Calculated properties

## amorphous SiO2 with 4.1 OH/nm², band of the O-H stretch of OH bonded to Si (one mode per cell) at the reacting site after the step O-H* + (O)2HfCl2* → (O)3HfCl* + HCl (earlier: HfCl4 binds at O-H and loses Cl as HCl, then the grafted group loses Cl as HCl to another O-H), 1.5 nm² supercell
r²SCAN+rVV10 results
remark: one small patch, and a learned potential made the glass; the product may have lower forms
average interatomic distance in the bonds that stretch: 0.959 Å
Cartesian interatomic force constant along the bond: 50.8 eV/Å²

## Si(001)-2×1 surface without adsorbates, band of the Si-C stretch of CH3 bonded to Si (mixed with the wag of SiH2 bonded to C and Ge; one mode per cell) at the reacting site after the step SiH3CH3(g) → SiH2CH3* + H* (at the two atoms of one dimer (bare Si and bare Ge)), 2.4 nm² supercell
rev-vdW-DF2 results
remark: the product may have lower forms
average interatomic distance in the bonds that stretch: 1.881 Å